{"formula": "adsorbate-free Al (111) facet", "case": "Cl atom (in Cl3Si; bonded to Si, and to Al of the surface) of reacted SiCl4 (split into Cl3Si (on Al) and Cl (on Al)), coverage = 0.91/nm2", "xc": "RPBE ΔSCF on r2SCAN+rVV10 geometries", "remark": "its lab check passed, but had no case like this; other products may be lower", "Cl 2p3/2 core-electron binding energy (CEBE) from E_F on a scale anchored to one measured line [eV]": 199.37}
{"formula": "α-cristobalite SiO₂(101) surface with 4.9 single silanol groups per nm²", "case": "Cl atom (in Cl2HOSi; bonded to Si; one of 2 alike) of the adsorbed product of the step O-SiCl3* + H2O → O-SiCl2(OH)* + HCl (earlier: SiCl4 binds at O-H and loses Cl as HCl), coverage = 0.61/nm2", "xc": "HSE06 ΔSCF on r2SCAN+rVV10 geometries", "remark": "its lab check passed, but had no case like this; the product may have lower forms", "E_B(Cl 2p3/2) (adsorbate-free surface E_vac = 0, calibrated to one experimental line) [eV]": 205.91}